{"formula": "diamond cubic Si", "sg": "Fd-3m", "case": "Au on Si's site next to B on Si's site, charge 0, spin 1, about C1 symmetry, nucleus: Si with 3 Si at 2.34 to 2.38 Å and 1 Au at 2.48 Å, 4.06 Å from the atom with the most spin", "xc": "PBEsol on HSE06 geometries", "remark": "the ground state is unsure; the isotropic part lacks core polarization", "²⁹Si isotropic hf coupling (Axx + Ayy + Azz)/3 [MHz]": -39.6, "anisotropic HF interaction constant b for ²⁹Si (defined by A∥ = a + 2b) [MHz]": -8.91}